Computed values

MgMnTeO6 (space group P312), under 8 GPa; hybrid DFT (HSE06) (remark: not the ground state); largest atomic spin magnetic moment: 2.875 Bohr magnetons
VSb3Se8 (space group R-3m); r2SCAN+rVV10; magnetic moment per atom: 0.16 μ_B/atom
ScMn2Al5 (space group I4/mmm), +1.6% (001) biaxial strain; TM; magnetic moment per atom: 0.00 μ_B/atom
Mg6BiSbN (space group F-43m); hybrid DFT (HSE06); calculated band gap: 0.00 eV